DFT results

Task: estimate the HSE06 result for Sb substituting for Zr (Sb_Zr) in reidite (ZrSiO₄) in I4₁/a (1-in-4 replacement) (remark: doubtful: it includes the strain energy of another functional's geometry).
Answer: substitution energy 8.82 eV

Q: What does r2SCAN give for trigonal AlGeO₃ in P3̄1m?
A: The compression modulus is 147 GPa.

Q: What does PET-OMAD-S (machine-learned potential) give for trigonal InAlBP₃ in P3m1?
A: The formation energy per atom is -0.08 eV atom⁻¹.

Q: What does optB88-vdW give for a neutral Ga-site vacancy (V_Ga) (5-fold site) in triclinic Sr₃Zn₈Ga₃ in P1̄ (28-site supercell, all Δμ = 0 relative to the elemental phases) (remark: doubtful: it includes the strain energy of another functional's geometry)?
A: The defect formation energy is 1.09 eV.

Task: estimate the r2SCAN result for tetragonal Sr₆Sb₃O₂(101) in I4/mmm (film thickness 14.6 Å).
Answer: average nearest-neighbor distance 2.714 Å, extent of the slab's atomic coordinates along the surface normal 13.85 Å and minimum nearest-neighbour distance 2.359 Å

Q: What does r2SCAN-L give for Rh substituting for Co (Rh_Co) in orthorhombic Hf₃Co in Cmcm (25% Rh substitution)?
A: The D(E) averaged from about 0.4 eV below to about 0.4 eV above EF is 1.157 states/eV per atom.

Task: estimate the r2SCAN+SOC result for a neutral N interstitial (Nᵢ) in monoclinic Zr₈C₃N₄ in C2/m (periodic cell with 30 atoms).
Answer: D(E) averaged from about 0.4 eV below to about 0.4 eV above EF 0.272 states/eV per atom

Task: estimate the r2SCAN result for Ag substituting for Pd (Ag_Pd) in monoclinic Fe₃Pd₄Ni in C2/m (1-in-16 replacement).
Answer: D(E) averaged from about 0.4 eV below to about 0.4 eV above EF 0.653 states/eV per atom, spin polarization ratio near the Fermi energy -62.14 %, total magnetic moment per cell 47.22 Bohr magnetons and highest spin moment of any atom 3.481 Bohr magnetons

Task: estimate the HSE06 result for monoclinic PbN₃Cl in P2₁/m.
Answer: calculated largest spacing between adjacent energy levels near the Fermi level 3.828 eV and calculated electronic gap between occupied and empty levels 3.828 eV

Task: estimate the r2SCAN result for monoclinic PtPd₄Bi in C2/m.
Answer: D(E) averaged from about 0.2 eV below to about 0.2 eV above EF 0.582 states/eV per atom

Q: What does HSE06 give for orthorhombic Hf₂ZnC(001) in Cmcm (film thickness 8.9 Å)?
A: The work function φ is 4.00 eV.

Q: What does PBEsol+DMFT give for rhombohedral CrGaB₂O₆ in R3̄?
A: The largest lasting magnetic moment of any d shell in the paramagnetic regime is 2.974 Bohr magnetons and the instantaneous d-shell moment (maximum over sites) is 3.101 Bohr magnetons.

Q: What does HSE06 give for the (110) surface of Pd5Ag4Zn in P4/mmm (4.0 Å film)?
A: The work function φ is 4.55 eV.

Task: estimate the r2SCAN result for trigonal Na₂Nb₂Se₃S(112̄0) in P3m1 (film thickness 8.7 Å).
Answer: electron affinity 4.02 eV

Q: What does r2SCAN+SOC give for a neutral Pd-site vacancy (V_Pd) in tetragonal PdAu₂In in P4/mmm (32-site supercell, all Δμ = 0 relative to the elemental phases)?
A: The defect formation energy is 0.84 eV.

Q: What does r2SCAN give for Mg substituting for Mn (Mg_Mn) in tetragonal MnCoPd₃Ni₃ in P4mm (1-in-4 replacement)?
A: The substitution energy is 0.23 eV.

Q: What does HSE06 give for Ir substituting for Co in CoCl3 in C2/m (1 in 8) (remark: doubtful: it includes the strain energy of another functional's geometry)?
A: The substitution energy is 0.62 eV.

Q: What does PBEsol give for Au substituting for Si (Au_Si) in ε-FeSi-type NiSi (1-in-16 replacement)?
A: The D(E) averaged from about 0.4 eV below to about 0.4 eV above EF is 0.337 states/eV per atom.

Task: estimate the LDA result for Cd substituting for La (Cd_La) (site 1 of 2) in cubic La₂O₃ in Ia3̄ (1-in-16 replacement).
Answer: total magnetic moment per cell 0.999 Bohr magnetons and highest spin moment of any atom 0.101 Bohr magnetons

Q: What does PBEsol give for tetragonal IrGaAl₄(010) in I4₁/amd (film thickness 4.2 Å)?
A: The γ_surf is 1.39 J/m^2.

Task: estimate the vdW-DF2 result for Rh substituting for Ta (Rh_Ta) in rock-salt TaC in Fm3̄m (1-in-16 replacement) (remark: doubtful).
Answer: substitution energy 3.57 eV

Task: estimate the PBEsol result for rhombohedral Ba₂MgAu in R3m.
Answer: lowest optical phonon frequency at Γ (imaginary shown as negative) 47.42 cm-1

Q: What does WC give for As substituting for O (As_O) (6-fold site) in orthorhombic KNbO₃ (1-in-18 replacement) (remark: doubtful)?
A: The calculated largest spacing between adjacent energy levels near the Fermi level is 0.608 eV.

Task: estimate the WC result for trigonal MgLaNi₂As₂(112̄0) in P3̄m1 (film thickness 8.2 Å).
Answer: D(E) averaged from about 0.2 eV below to about 0.2 eV above EF 0.648 states/eV per atom

Q: What does r2SCAN+rVV10 give for Hg substituting for Zn in Ba3Au2Zn2P4 in P-3m1 (1 in 8)?
A: The D(E) averaged from about 0.4 eV below to about 0.4 eV above EF is 0.142 states/eV per atom.

Q: What does PBEsol give for neutral S on the Ag site (S_Ag) in tetragonal AgFeS₂ in I4̄2d (40-site supercell, all Δμ = 0 relative to the elemental phases)?
A: The defect formation energy is 0.90 eV.

Task: estimate the HSE06 result for orthorhombic Sc₂Co₂Si(100) in Immm (film thickness 3.8 Å).
Answer: calculated E_gap 0.00 eV

Task: estimate the PBEsol result for Co2Pt2Ni3 in P-1.
Answer: volume per atom 11.9 Å³ per atom

Q: What does AM05 give for Na substituting for Ca in CaRuO3 in P6322 (1 in 6) (remark: doubtful: it includes the strain energy of another functional's geometry)?
A: The substitution energy is 3.20 eV.

Q: What does r2SCAN give for a neutral Ge vacancy (site 2 of 4) in Ge4Bi3InTe10 in Pm (36-atom cell, from the pure elements) (remark: doubtful: it includes the strain energy of another functional's geometry)?
A: The defect formation energy is 0.67 eV.

Q: What does rVV10 give for a neutral Sn interstitial in TiSnPt2S8 in P3m1 (36-atom cell, from the pure elements)?
A: The defect formation energy is 0.35 eV.

Q: What does r2SCAN give for a neutral Bi vacancy in Mg2BiO4 in I41/amd (28-atom cell)?
A: The D(E) averaged from about 0.4 eV below to about 0.4 eV above EF is 0.308 states/eV per atom.